Computed values

Co₃Cu₄Ni [Pm]; HSE06; near-Fermi-level density of states (DOS, window half-width ≈ 0.4 eV) 0.280 states/eV per atom; spin polarization around the Fermi energy -27.09 %; maximum local spin moment 2.008 μB
SrYCuS3 [Cmcm], Sc substituting for Y, 1 in 6; HSEsol; calculated largest spacing between adjacent energy levels near the Fermi level 2.281 eV; calculated energy gap between occupied and unoccupied states 2.281 eV
HfTiPd₄Al₂ [P6̄m2], (112̄0) facet, film thickness 8.4 Å; r2SCAN+D3(BJ); surface energy σ 2.22 J m⁻²
Ta₄Mo₃ [R3̄m], (0001) facet, film thickness 6.5 Å; SevenNet-l3i5 (machine-learned potential); surface energy σ 2.65 J m⁻²
Ta4NbGe3 [I4/mcm]; r2SCAN; unit-cell edge length a 10.13 Å; cell parameter along the c axis 5.136 Å; density 13.03 g/cm³; average nearest-neighbor distance ⟨dNN⟩ 2.651 Å; separation of the closest pair of atoms 2.568 Å
Ga₃N₂P [R3], Mn dopant on a Ga site (Mn_Ga) (next to 3 N and 1 P), substituted fraction x = 1/24; PBEsol; M_tot per cell 4 μB; maximum local spin moment 3.417 μB
BaSrLaTaO₆ [Cm]; HSE06 (remark: doubtful: the cell and its end members may not have kept one structure); alloy formation enthalpy from the C2/m parent compounds Ba₂LaTaO₆ and Sr₂LaTaO₆ 5.163 meV/atom
TaVW₄Mo₂ [P4̄m2], neutral antisite Ta on the vanadium sublattice (Ta_V), 32-atom supercell; HSE06; near-Fermi-level density of states (DOS, window half-width ≈ 0.4 eV) 0.360 states/eV per atom
Rb₇KH₂Cl₂Br₄ [Cm]; r2SCAN (remark: doubtful); CBM effective mass 0.87 mₑ
Ti₄Co₅Ir₃ [Pm]; HSE06 (remark: doubtful: it relaxed to a cell whose proportions differ from the given one's by over 8%); calculated band gap Eg 0.00 eV
NbV₅Ni₂ [P4̄m2]; SOGGA; mean atomic volume 12.8 Å³ per atom
Fe₅Pt₄Pd [P4/mmm], (110) facet, film thickness 7.6 Å; PET-OMat-S (machine-learned potential); surface energy σ 2.13 J m⁻²